Simulation summary

crystal  case  method  remark  result
bare Ir(111)  band of the rock of CH2 bonded to two C (the lower in wavenumber of 2 such; 2 modes per cell) at the reacting site after the step Ru(EtCp)2 → C14H17Ru* + H* (Ru(EtCp)2 dissociates at a C-H bond of an ethyl's CH3), 1.0 nm² cell  r2SCAN+rVV10  the product may have lower forms  fraction of the band's vibrational character from the assigned motion 29 %
monoclinic HfO₂  Nb_Hf–V_O pair, charge 0, spin 1/2, on the O site with 4 Hf at a mean 2.20 Å, about C1 symmetry, nucleus: O with 1 Nb at 2.04 Å and 2 Hf at 2.05 to 2.11 Å, 2.04 Å from the atom with the most spin  PBEsol on HSE06 geometries  -  isotropic ¹⁷O hyperfine constant A_iso 2.90 MHz; ¹⁷O dipolar hyperfine coupling T (A∥ = a_iso + 2T) -5.07 MHz; N↑ − N↓ in the atom's Voronoi cell 0.051 electrons
α-SiO₂(0001) (quartz) with 9.7 geminal Si–OH groups per nm²  surface O atom (bonded to Si, and to In of the adsorbate; accepting an H bond from O; level with the adsorbate-free surface's top heavy atom) beside the adsorbed product of the step O-H* + InMe3 → O-InMe2* + CH4, coverage = 0.70/nm2  HSE06 ΔSCF on r2SCAN+rVV10 geometries  its lab check passed, but had no case like this; the product may have lower forms  O 1s core ionization energy (relative to the vacuum level of the surface with no adsorbate, calibrated using one experimental peak) 536.25 eV; O 1s BE shift from the substrate signal -1.73 eV
amorphous Ga-Zn oxide (Ga:Zn = 1:1)  O atom (bonded to 2 Ga and 1 Zn; 3.31 Å from the defect) at an O vacancy (charge +2; the missing O was bonded to 2 Ga and 1 Zn; nearest metals Ga at 2.0 Å, Ga at 2.1 Å, Zn at 2.5 Å, Ga at 3.3 Å and Ga at 3.4 Å)  HSE06 on r2SCAN geometries  such values missed their lab check; a learned potential made the glass  C_Q(¹⁷O) 5.12 MHz